Compound	Symmetry	System	Theory	Lowest optical phonon frequency at Γ (imaginary shown as negative) [cm-1]
LaCoP	I4₁md	+1.6% biaxial strain parallel to (001)	PBEsol	75.60